First-principles data

crystal, symmetry, case, functional, result, experiment
Sr23HgSi8O40, #25, -, HISS, band gap calculated with HISS 4.91 eV, -
W5ReSi12, Cmme, -, r2SCAN, magnetic moment 0.00 μB per atom, -
manganese(II) fluoride, #164, -, r²SCAN+rVV10, enthalpy of formation -2.82 eV per atom, MnF2 (P42/mnm): formation enthalpy = -189 kcal/mol (298 K)
SrScGaSiO6, P21/c, -, r2SCAN, enthalpy of formation -3.14 eV per atom, -
SrNiO2, #63, non-spin-polarized, r2SCAN, density 5.35 g cm⁻³; cohesive energy 5.11 eV per atom, -
Na8Ta9N18, P-31m, (0001) surface, r2SCAN, workfunction 1.99 eV, -
Lu2YO3(OH)Se, R-3m, -, optB86b-vdW, enthalpy of formation -3.00 eV per atom, -
Sr3Pt2O7, #36, -, r2SCAN, enthalpy of formation -1.93 eV per atom, -